Calculated properties

the (110) MgTl2Cl4 surface (space group C2/m) (10.8 Å film) was studied in WC, where its calculated lowest direct bandgap equals 3.645 eV.

Within r2SCAN, Pd3Au7 (space group C2/m) is found to have a unit-cell parameter a of 14.58 Å, a unit-cell parameter b of 4.080 Å and a c-axis length of 5.732 Å.

Within r²SCAN+D3(BJ), As substituting for Te (site 2 of 4) in Hf3ZrSe4Te4 (space group P3m1) (1 in 12) is found to have a N(E) within ~0.4 eV of EF of 0.173 states/eV per atom.

Within HSEsol, the (100) InSnBi surface (space group I4mm) (7.2 Å film) (remark: doubtful) is found to have a N(E) within ~0.2 eV of EF of 0.291 states/eV per atom.

Within LDA, the (010) surface of MnFe4PtNi2 (space group Cm) (4.1 Å film) is found to have an electron work function of 4.17 eV.

Within HSEsol, the (100) BaAuIn2Ge surface (space group I4mm) (9.3 Å film) is found to have an electron work function of 3.70 eV.

Ru substituting for Cd in Cu2CdSiSe4 (space group Pmn21) (1 in 4) was studied in PBEsol+DMFT, where its maximum dynamically screened moment of a d shell in the paramagnetic state equals 0.623 Bohr magnetons and its maximum instantaneous local moment of a d shell equals 1.387 Bohr magnetons.

Within PBEsol, spinel manganese gallate (remark: not the ground state; doubtful) is found to have a directional harmonic mean hole mass ⟨1/mh*⟩⁻¹ of 0.794 mₑ.

Within r2SCAN, Ta5Mo3 (space group C2/m) is found to have a cell volume per atom of 17.0 A^3/atom.

Within AM05, a neutral Si vacancy in Nb2VSi2 (space group P4/mbm) (30-atom cell, from the pure elements) (remark: doubtful: it includes the strain energy of another functional's geometry) is found to have a ΔEf of 3.03 eV.

Within LDA, the (110) vanadium nitride surface (space group I4_1md) (4.7 Å film) is found to have an ionization potential of 3.83 eV.

BaMg2AgZn (space group I4mm) was studied in optB86b-vdW (remark: doubtful: it includes the strain energy of another functional's geometry), where its ΔHf equals -0.21 eV per atom.

Within N12, RhAg2Zn5 (space group I4/mmm) is found to have a N(E) within ~0.2 eV of EF of 0.300 states/eV per atom.

Within r²SCAN+rVV10, the (110) surface of MgNbCo2 (space group Fm-3m) (8.4 Å film) is found to have an electron work function of 4.37 eV.

A neutral Nb antisite on the Co site in Heusler NbCo2Al (space group Fm-3m) (32-atom cell) was studied in HSE06, where its N(E) within ~0.4 eV of EF equals 0.214 states/eV per atom, its total spin moment per cell equals 12 Bohr magnetons and its highest spin magnetic moment among all atomic sites equals 1.430 Bohr magnetons.

Within r2SCAN, a (110)-oriented film of ordered GaP0.5As0.5 (about 10 Å thick) is found to have a conduction band minimum below the vacuum level of 4.19 eV.